We ran PBEsol on monoclinic BiLu2SbO8 [C2] and found that its lowest zone-center optical phonon frequency (negative if imaginary) is 89.99 cm^-1.
When tetragonal TaZr [P4/nmm] is calculated with rev-vdW-DF2, the density of states within about 0.2 eV of the Fermi energy is 1.340 states/eV per atom and the mean Fermi speed is 3.982 10⁵ m/s.
We ran PBEsol on Ti5Sn [Cmmm] and found that its density of states within about 0.2 eV of the Fermi energy is 1.227 states/eV per atom.
We ran HISS+SOC on monoclinic PbBaSr2Te4 [P2/m] and found that its computed E_g is 2.1 eV.
We ran HSE06 on rhombohedral Sn2Pd3Mg2 [R3m] and found that its computed E_g is 0.0 eV.
We ran r2SCAN on trigonal Zn2BeCdS4 [P3m1] and found that its CBM effective mass is 0.23 m_e.
We ran PBEsol on tetragonal Ag2LiSbS4 [I-4] (uniaxial [110] strain of -1%) and found that its lowest zone-center optical phonon frequency (negative if imaginary) is 27.13 cm^-1.
We ran PBEsol on tetragonal ZnAg2SiTe4 [I-42m] and found that its formation energy per atom is -0.1 eV atom⁻¹.